Simulation summary

crystal & case & functional & remark & potential energy V (zero for the slab at rest with the projectile far away) [eV] \\
\hline
clean amorphous Al2O3 surface & one impact of a neutral 25 eV H atom, incident along the normal, aimed at a point 0.1 Å from the highest Al atom, on a line that passes 0.10 Å from Al 0.5 Å below the top and 1.69 Å from O at the top, slab at 0 K, at the moment of the greatest force on the projectile & RPBE on r²SCAN geometries & not checked against measurements; one trajectory, not a mean; a learned potential made the glass & 24.00 \\
(110) face of tungsten, initially clean, with 14.2 F per nm² added & one impact of a neutral 25 eV Ar atom, incident along the normal, on a line that passes 1.68 Å from F 1.6 Å above the top and 1.37 Å from F 1.3 Å above the top, slab at 0 K, at the moment of the greatest force on the projectile & PBEsol on r²SCAN geometries & not checked against measurements; one trajectory, not a mean & 13.82 \\
free monolayer of h-BN & one impact of a neutral 5 eV O atom, incident along the normal, aimed at a point 0.1 Å from the highest B atom, on a line that passes 0.10 Å from B at the top and 1.38 Å from N at the top, slab at 0 K, at the moment of the greatest force on the projectile & DFT (r2SCAN) & not checked against measurements; one trajectory, not a mean & 3.10 \\
clean β-Si3N4 (0001) surface after reconstruction & one impact of a neutral 25 eV O atom, perpendicular impact, aimed 1.78 Å laterally from a N atom 0.8 Å beneath the top and 0.46 Å from a Si atom 1.9 Å beneath the top, 0 K slab, at the instant of greatest force on the projectile & PBEsol on r²SCAN geometries & not checked against measurements; one trajectory, not a mean & 15.30 \\
Si(111) bearing one H on each top Si atom, 7.8 per nm² of these then exchanged for F & one impact of a neutral 25 eV Ar atom, impinging along the normal, aimed 0.1 Å from the highest Si, with the line 0.10 Å from an F atom 1.6 Å over the top and 0.10 Å from an Si atom in the top level, surface at 0 K, at maximum projectile force & RPBE on r²SCAN geometries & not checked against measurements; one trajectory, not a mean & 12.64 \\
single-layer WS2 & one impact of a neutral 25 eV Ar atom, at normal incidence, lateral offsets 1.08 Å from S at the top and 1.12 Å from W 1.6 Å down from the top, surface at 0 K, at F_max on the projectile & RPBE on r²SCAN geometries & not checked against measurements; one trajectory, not a mean & 11.24 \\